With HSE06 on r2SCAN geometries, we obtain for an O atom (bonded to 2 In and 1 Zn; 3.32 Å from the defect) at interstitial H (charge -1; as H on metal; nearest metals In at 1.8 Å, Ga at 2.7 Å, Zn at 2.8 Å, Ga at 3.1 Å and In at 3.3 Å) in amorphous InGaZnO4 of low density (4.75 g/cm³) (remark: such values missed their lab check; a learned potential made the glass; usually not the lowest form at this charge; the sign means little, as η is near 1) a C_Q(¹⁷O) of 6.03 MHz.